Calculations on Ga$_4$AlAs$_3$Sb$_2$ (space group R3m, no. 160) (+2.4% biaxial strain in the (10-10) plane) with GAM yield a strain-induced change in total energy of 8.784 meV/atom and an average in-plane stress (tensile positive) of 2.272 GPa.

With r²SCAN, we obtain for La3CuSnSe7 (space group P63) (-4.5% uniaxial strain along [11-20], other dimensions held) a strain-induced change in total energy of 16.79 meV/atom and a uniaxial normal stress (compression negative) of -4.622 GPa.

With r²SCAN+rVV10, we obtain for indium monosulfide (space group Pnnm, no. 58) (-0.5% biaxial strain in the (100) plane) a strain-induced change in total energy of 0.233 meV/atom and an average in-plane stress (tensile positive) of -0.316 GPa.

With LDA, we obtain for hexagonal BaBr2 (space group P-62m) (+3% uniaxial strain along [1-100]) a strain-induced change in total energy of 3.077 meV/atom and a uniaxial normal stress (compression negative) of 1.058 GPa.

Calculations on Hg₄SSeTe₂ (space group I4̄2m, No. 121) (-1.2% uniaxial strain parallel to [110]) with optB88-vdW yield a strain-induced change in total energy of 0.470 meV/atom and a uniaxial normal stress (compression negative) of -0.376 GPa.

Calculations on Si$_6$GeC$_5$ (space group P31m, no. 157) (+3% shear strain between [1-100] and [0001]) with MACE-MPA-0 (machine-learned potential) yield a strain-induced change in total energy of 2.727 meV/atom and a shear stress component of 2.380 GPa.

Calculations on AlB$_5$P$_5$As (space group Pm, no. 6) (-1% uniaxial strain along [010]) with HISS yield a strain-induced change in total energy of 1.373 meV/atom and a uniaxial normal stress (compression negative) of -3.383 GPa.

Calculations on Li$_{10}$N$_3$Br (space group P$\bar{6}$m2, no. 187) (-1% biaxial strain in the (0001) plane) with MACE-MPA-0+D3(BJ) (machine-learned potential) yield a strain-induced change in total energy of 0.961 meV/atom and an average in-plane stress (tensile positive) of -1.305 GPa.

With LDA, we obtain for Rb2Ga2SiGe (space group P-6m2) (+3% biaxial strain in the (0001) plane, other dimensions held) a strain-induced change in total energy of 18.88 meV/atom and an average in-plane stress (tensile positive) of 3.147 GPa.

With GFN1-xTB (tight binding), we obtain for InAlP$_2$ (space group P$\bar{4}$m2, no. 115) (+0.5% biaxial strain in the (110) plane) a strain-induced change in total energy of 0.314 meV/atom and an average in-plane stress (tensile positive) of 0.420 GPa.

With PET-MAD-S 1.6 (machine-learned potential), we obtain for KLi$_2$F$_3$ (space group Immm, no. 71) (+1.6% biaxial strain in the (010) plane, other dimensions held) a strain-induced change in total energy of 2.078 meV/atom and an average in-plane stress (tensile positive) of 1.741 GPa.

Calculations on Al$_2$PSb (space group P3m1, no. 156) (+3% biaxial strain in the (0001) plane) with PBEsol yield a strain-induced change in total energy of 18.55 meV/atom and an average in-plane stress (tensile positive) of 3.877 GPa.

Calculations on zinc-blende CdTe (space group F-43m) (+0.8% uniaxial strain along [110]) with MACE-MPA-0 (machine-learned potential) yield a strain-induced change in total energy of 0.239 meV/atom and a uniaxial normal stress (compression negative) of 0.259 GPa.

Calculations on orthorhombic bismuth metasilicate (space group Cmc2$_1$, no. 36) (-0.5% biaxial strain in the (100) plane) with r²SCAN yield a strain-induced change in total energy of 0.349 meV/atom and an average in-plane stress (tensile positive) of -0.801 GPa.

Calculations on B20 RuGe (space group P2$_1$3, no. 198) (+2.25% biaxial strain in the (111) plane) with r²SCAN yield a strain-induced change in total energy of 16.89 meV/atom and an average in-plane stress (tensile positive) of 8.058 GPa.

Calculations on HgGa$_4$Sb$_4$Te (space group R3m, no. 160) (-1% uniaxial strain along [11-20]) with r²SCAN yield a strain-induced change in total energy of 0.714 meV/atom and a uniaxial normal stress (compression negative) of -0.771 GPa.

Calculations on β-NbNO (+1.5% biaxial strain in the (010) plane, other dimensions held) with PBEsol yield a strain-induced change in total energy of 8.417 meV/atom and an average in-plane stress (tensile positive) of 8.221 GPa.

With PBEsol, we obtain for LiScPtSi (space group F$\bar{4}$3m, no. 216) (-2% biaxial strain in the (001) plane) a strain-induced change in total energy of 6.881 meV/atom and an average in-plane stress (tensile positive) of -3.695 GPa.

With MACE-MPA-0 (machine-learned potential), we obtain for Ti$_3$MoSi$_2$ (space group Fmm2, no. 42) (+2% uniaxial strain along [010]) a strain-induced change in total energy of 4.022 meV/atom and a uniaxial normal stress (compression negative) of 4.340 GPa.

Calculations on PbCd3S4 (space group Cm) (+3% biaxial strain in the (100) plane) with r²SCAN yield a strain-induced change in total energy of 10.09 meV/atom and an average in-plane stress (tensile positive) of 1.947 GPa.

With rigid-ion Morse (force field), we obtain for α-strontium metasilicate (space group C2/c, no. 15) (-1.6% biaxial strain in the (100) plane) a strain-induced change in total energy of 2.779 meV/atom and an average in-plane stress (tensile positive) of -1.848 GPa.

Calculations on Zr3SSe5 (space group P3m1) (+2% biaxial strain in the (0001) plane) with LDA yield a strain-induced change in total energy of 7.222 meV/atom and an average in-plane stress (tensile positive) of 2.600 GPa.

Calculations on Pb$_3$SnS$_4$ (space group Amm2, no. 38) (+1.6% biaxial strain in the (001) plane, other dimensions held) with rVV10 yield a strain-induced change in total energy of 5.269 meV/atom and an average in-plane stress (tensile positive) of 1.908 GPa.

With mBEEF, we obtain for Ba$_2$ScBiO$_6$ (space group R$\bar{3}$, no. 148) (+2% biaxial strain in the (0001) plane) a strain-induced change in total energy of 8.841 meV/atom and an average in-plane stress (tensile positive) of 4.936 GPa.